Within hybrid DFT (HSE06), Ag<sub>3</sub>PSe<sub>4</sub> [Pmn2<sub>1</sub>, No. 31] is found to have a theoretical energy band gap of 1.41 eV. F<sub>4</sub>K<sub>3</sub>Tl [Pm-3m, No. 221] was studied in hybrid DFT (HSE06), where its theoretical energy band gap equals 4.69 eV. CaH<sub>2</sub>MgN<sub>2</sub> [P3m1, No. 156] was studied in DFT (r2SCAN), where its theoretical energy band gap equals 2.67 eV. Within hybrid DFT (HSE06), I<sub>4</sub>NaY [P2/m, No. 10] is found to have a theoretical energy band gap of 3.23 eV. Within hybrid DFT (HSE06), Hg<sub>2</sub>Se<sub>4</sub>Sn [I-4, No. 82] is found to have a theoretical energy band gap of 1.01 eV. Na2HfF6 [P42/mnm] was studied in hybrid DFT (HSE06), where its theoretical energy band gap equals 9.39 eV. Within hybrid DFT (HSE06), Ba5Se3Cl4 [R-3m] is found to have a theoretical energy band gap of 3.72 eV. Within DFT (r2SCAN), Li7Cu2Nb3S12 [P-42m] is found to have a theoretical energy band gap of 2.32 eV. Within r²SCAN+rVV10, CsHTe [P4/nmm, No. 129] is found to have a theoretical energy band gap of 1.82 eV. Within r²SCAN+rVV10, K<sub>2</sub>O<sub>9</sub>S<sub>2</sub>Zn<sub>2</sub> [I4, No. 79] is found to have a theoretical energy band gap of 2.76 eV. Cl<sub>4</sub>NRe [I4, No. 79] was studied in hybrid DFT (HSE06), where its theoretical energy band gap equals 1.84 eV. AgBaCu [P-6m2, No. 187] was studied in DFT (r2SCAN), where its theoretical energy band gap equals 0.00 eV.